Computed values

formula, system, theory, remark, "core-level Mg 2p3/2 binding energy (from the vacuum level of the adsorbate-free surface, calibrated to one measured line) [eV]"
bare MgO(100), "surface Mg atom (bonded to 5 O, and to F of the adsorbate; 0.2 Å above the adsorbate-free surface's top heavy atom; one of 2 alike) beside reacted NF3 (split into FN (on Mg and O) and 2 × F (on Mg)), coverage 0.71 per nm²", HSE06 ΔSCF on r2SCAN+rVV10 geometries, "its lab check passed, but had no case like this; its calibration, in a metal, may not carry over; other products may be lower", 53.77